1. amorphous InGaZnO4 with 6.9 OH groups/nm², O atom (bonded to H and C; donating an H bond to O) of intact adsorbed acetic acid, coverage 0.86 per nm²: HSE06 ΔSCF on r2SCAN+rVV10 geometries (remark: not checked against measurements; one small patch, and a learned potential made the glass; the surface is metastable, as it has a lower form) binding-energy shift ΔE_b of the O 1s photoemission peak, taking O attached to both H and C in gas-phase AcOH as zero -1.78 eV